At the G₀W₀@r2SCAN level, Ca2Pb3O8 (space group R-3m) shows a calculated smallest vertical QP gap minus fundamental QP gap (G₀W₀ without e–h interaction) of 0.09 eV.
According to G₀W₀@r2SCAN, orthorhombic LaInO3 has a calculated smallest vertical QP gap minus fundamental QP gap (G₀W₀ without e–h interaction) of 0.00 eV.